Simulation summary

At the PBE+D3(BJ) level, W$_3$SnS$_5$Se$_3$ (No. 156) shows a unit cell dimension a of 3.262 angstrom, a lattice parameter c of 25.18 angstrom, a density ρ of 7.636 g cm⁻³, an average nearest-neighbor distance ⟨d$_{NN}$⟩ of 2.502 angstrom, a shortest W–neighbor distance in the first coordination shell of 2.431 angstrom and a longest W bond length in the first coordination shell of 2.531 angstrom.